[DFT-LDA] Ag2Li (P2/m), +1.5% strain along the [010] axis, no transverse cell relaxation: average nearest-neighbor distance = 2.677 angstrom, minimum first-shell distance around Li = 2.651 angstrom, largest Li–ligand distance in the first coordination shell = 3.113 angstrom
[DFT-LDA] NiMn2Fe (P4/mmm), with the lattice vectors of FePt2Ni: average nearest-neighbor distance = 2.609 angstrom, average Mn-site bond length (12 nearest neighbors) = 2.632 angstrom
[DFT (PBE)] ordered Mg0.5Zn0.5Se (R-3m), +2% strain along the [0001] axis, no transverse cell relaxation: average nearest-neighbor distance = 2.724 angstrom, minimum first-shell distance around Se = 2.709 angstrom, largest Se–ligand distance in the first coordination shell = 2.771 angstrom
[DFT (PBEsol)] ordered SnS1.5Se0.5, nanosheet, with the lattice vectors of Mo2S3Se: average nearest-neighbor distance = 2.493 angstrom, out-of-plane distance between the outermost atoms = 6.167 angstrom, average Sn-site bond length (6 nearest neighbors) = 2.599 angstrom
[DFT (PBEsol)] LaLuGeI2, sheet, +1.2% biaxial strain in its plane: average nearest-neighbor distance = 3.023 angstrom, out-of-plane distance between the outermost atoms = 7.075 angstrom, minimum first-shell distance around Ge = 2.875 angstrom, largest Ge–ligand distance in the first coordination shell = 3.000 angstrom
[PBE+D3(BJ)] ZrHf2S6 (C2/m), +3% (001) biaxial strain, out-of-plane dimension fixed: average nearest-neighbor distance = 2.561 angstrom, minimum first-shell distance around S = 2.558 angstrom, largest S–ligand distance in the first coordination shell = 2.585 angstrom
[DFT (PBEsol)] PbSi2C2Sn (P3m1), with the lattice vectors of GeSi2C2Sn: average nearest-neighbor distance = 1.986 angstrom, average Pb-site bond length (3 nearest neighbors) = 2.498 angstrom
[DFT (PBE)] ordered InGa0.5Al0.5O3 (R3), +2.4% strain along the [1-100] axis, no transverse cell relaxation: average nearest-neighbor distance = 1.985 angstrom, minimum first-shell distance around Al = 1.905 angstrom, largest Al–ligand distance in the first coordination shell = 2.062 angstrom
[DFT (PBEsol)] NiPd5Ge3 (Amm2), +3.6% strain along the [010] axis, no transverse cell relaxation: average nearest-neighbor distance = 2.481 angstrom, minimum first-shell distance around Ge = 2.394 angstrom, largest Ge–ligand distance in the first coordination shell = 2.831 angstrom
[PBE+D3(BJ)] ZrTaS3Te (P3m1), with the lattice vectors of TaMoS3Te: average nearest-neighbor distance = 2.546 angstrom, average Zr-site bond length (3 nearest neighbors) = 2.467 angstrom
[DFT (PBE)] GaHg (P213), +2% uniaxial strain along [001], other dimensions held: average nearest-neighbor distance = 2.960 angstrom, minimum first-shell distance around Ga = 2.960 angstrom, largest Ga–ligand distance in the first coordination shell = 3.613 angstrom
[PBE+D3(BJ)] TaMoS4 (P-6m2), with the lattice vectors of MoReS4: average nearest-neighbor distance = 2.413 angstrom, average Ta-site bond length (6 nearest neighbors) = 2.433 angstrom
[DFT (PBE)] GaIn2BiSe6 (R3), shear strain of +3.6% between the [11-20] and [0001] directions: average nearest-neighbor distance = 2.685 angstrom, minimum first-shell distance around Se = 2.617 angstrom, largest Se–ligand distance in the first coordination shell = 3.052 angstrom
[DFT (PBE)] Al2Ti3V3C4 (P3m1), shear strain of +1.5% between the [0001] and [1-100] directions: average nearest-neighbor distance = 2.175 angstrom, minimum first-shell distance around Al = 2.731 angstrom, largest Al–ligand distance in the first coordination shell = 3.008 angstrom
[DFT (PBEsol)] GaInAg7Au (Pm), with the lattice vectors of AuAg7InSn: average nearest-neighbor distance = 2.866 angstrom, average Ga-site bond length (12 nearest neighbors) = 2.958 angstrom
[DFT (PBEsol)] Zn5CdS6 (R3m), +2% strain along the [0001] axis, no transverse cell relaxation: average nearest-neighbor distance = 2.354 angstrom, minimum first-shell distance around Cd = 2.482 angstrom, largest Cd–ligand distance in the first coordination shell = 2.538 angstrom
[DFT-LDA] zinc(II) oxide, nanosheet, with the lattice vectors of NiO: average nearest-neighbor distance = 1.898 angstrom, average Zn-site bond length (4 nearest neighbors) = 1.898 angstrom
[DFT (PBE)] ordered CdIn1.5Ga0.5O4 (R-3m), +1.6% (0001) biaxial strain, out-of-plane dimension fixed: average nearest-neighbor distance = 2.144 angstrom, minimum first-shell distance around O = 2.088 angstrom, largest O–ligand distance in the first coordination shell = 2.268 angstrom
[DFT (PBE)] Cr2AgK3O8 (P-3m1), shear strain of +3.38% between the [0001] and [1-100] directions: average nearest-neighbor distance = 1.939 angstrom, minimum first-shell distance around Ag = 2.389 angstrom, largest Ag–ligand distance in the first coordination shell = 2.481 angstrom
[DFT (PBEsol)] Mn2Fe3Pt3 (Pmm2), on the lattice of Mn2Fe3Co3: average nearest-neighbor distance = 2.326 angstrom, average Pt-site bond length (12 nearest neighbors) = 2.452 angstrom
[DFT (PBEsol)] ordered Ba0.5Ca0.5ZrO3 (P4/mmm), with the lattice vectors of BaSrZr2O6: average nearest-neighbor distance = 2.251 angstrom, average Ca-site bond length (12 nearest neighbors) = 2.927 angstrom
[DFT (PBEsol)] SnNbCa2O6 (P4/mmm), with the lattice vectors of Sr2NbSnO6: average nearest-neighbor distance = 2.186 angstrom, average Ca-site bond length (12 nearest neighbors) = 2.871 angstrom
[DFT (PBE)] Cu2GePAs (P4mm), on the lattice of Cu2PbPAs: average nearest-neighbor distance = 2.548 angstrom, average Ge-site bond length (5 nearest neighbors) = 2.825 angstrom
[DFT (PBEsol)] ordered Hf0.5Ti0.5GeO4 (C2/m), with the lattice vectors of HfZr2TiO8: average nearest-neighbor distance = 2.019 angstrom, average Ge-site bond length (6 nearest neighbors) = 2.029 angstrom